Crystal & Symmetry & Case & Theory & Remark & Result \\
\hline
Sn2SiGe3 & P3m1 & - & GGA-PBEsol & - & DOS within ~0.4 eV of E_F 0.087 states/eV per atom \\
Mn₃NiTe₄ & P2/m, no. 10 & antimony-for-tellurium substitution (next to 5 Mn and 1 Ni), 25% Sb & GGA-PBE & - & DOS within ~0.4 eV of E_F 0.692 states/eV per atom; near-E_F spin polarization -12.59 %; net spin magnetization integrated over the cell 10.25 μB; largest single-site spin moment (m_max) 3.689 μB \\
ReSSe & R3m, no. 160 & - & r²SCAN+rVV10 & - & DOS within ~0.4 eV of E_F 0.645 states/eV per atom \\
TiAl₂ & I4₁/amd, no. 141 & niobium-for-titanium substitution, 1 in 8 & TPSS & - & DOS within ~0.4 eV of E_F 0.456 states/eV per atom \\
TaCu & R-3m, no. 166 & - & GGA-PBE & - & DOS within ~0.4 eV of E_F 0.749 states/eV per atom \\
LiMg₃Ag₄ & Im-3m, no. 229 & - & GGA-PBE & - & DOS within ~0.4 eV of E_F 0.310 states/eV per atom \\
TaMoN₂ & P-6, no. 174 & niobium-for-tantalum substitution (6-fold site), 16.7% Nb & r²SCAN & - & DOS within ~0.4 eV of E_F 0.498 states/eV per atom \\
C₂As₂Te & P-3m1, no. 164 & iodine-for-tellurium substitution, 1 in 7 & PBE+D3(BJ) & - & DOS within ~0.4 eV of E_F 0.248 states/eV per atom \\
RuNiAl₂ & Fm-3m, no. 225 & - & DFT-LDA & - & DOS within ~0.4 eV of E_F 0.378 states/eV per atom \\
CoV₂O₄ spinel & - & neutral oxygen-site vacancy, 28-atom cell & r²SCAN & - & DOS within ~0.4 eV of E_F 0.403 states/eV per atom; near-E_F spin polarization 65.47 %; largest single-site spin moment (m_max) 2.423 μB \\
PtPdGeSi & Pmn2₁, no. 31 & - & GGA-PBE & - & DOS within ~0.4 eV of E_F 0.265 states/eV per atom \\
TaHfC₂ & P-6m2, no. 187 & neutral hafnium-site vacancy, 32-atom cell & LAK & - & DOS within ~0.4 eV of E_F 0.236 states/eV per atom \\
NbMoAl10 & R-3 & Ta substituting for Mo, 1 in 4 & GGA-PBE & - & DOS within ~0.4 eV of E_F 0.244 states/eV per atom \\
LaOs4As12 & Im-3 & Ge substituting for As, 1 in 24 & r²SCAN & - & DOS within ~0.4 eV of E_F 0.368 states/eV per atom \\
ZrTiSi2 & Pmn21 & Ge substituting for Si (next to 2 Si, 3 Ti and 4 Zr), 1 in 16 & r²SCAN+rVV10 & - & DOS within ~0.4 eV of E_F 0.338 states/eV per atom \\
HfWO₅ & Pm, no. 6 & - & r²SCAN & doubtful: the average over energy may be far from the value at the Fermi level itself, and can even change the other way & DOS within ~0.4 eV of E_F 0.004 states/eV per atom \\
GaAl₅As₂P₄ & Cm, no. 8 & - & DFT-LDA & - & DOS within ~0.4 eV of E_F 0.233 states/eV per atom \\
TaMoCN & P-6m2, no. 187 & - & GGA-PBEsol & - & DOS within ~0.4 eV of E_F 0.414 states/eV per atom \\
BaSrTa2O6 & P4/mmm & - & r²SCAN & - & DOS within ~0.4 eV of E_F 0.238 states/eV per atom \\
beta-MoTe₂ & - & - & r²SCAN+D3(BJ) & - & DOS within ~0.4 eV of E_F 0.310 states/eV per atom \\
HfTi₂N₃ & P-3m1, no. 164 & oxygen-for-nitrogen substitution (site 1 of 4), 16.7% O & GGA-PBE & - & DOS within ~0.4 eV of E_F 0.414 states/eV per atom \\
TiTaAl₆ & P4/mmm, no. 123 & neutral titanium-site vacancy, 32-atom cell & r²SCAN & - & DOS within ~0.4 eV of E_F 0.289 states/eV per atom \\
VTaSe₄ & P-6m2, no. 187 & under -0.8% of biaxial strain in the (0001) plane & PBE+D3(BJ) & - & DOS within ~0.4 eV of E_F 0.575 states/eV per atom; near-E_F spin polarization -14.07 %; largest single-site spin moment (m_max) 0.828 μB \\
TiWN & P3m1, no. 156 & manganese-for-tungsten substitution, 1 in 9 & vdW-DF-cx & - & DOS within ~0.4 eV of E_F 0.466 states/eV per atom; near-E_F spin polarization 2.60 %; net spin magnetization integrated over the cell 1.349 μB; largest single-site spin moment (m_max) 1.641 μB \\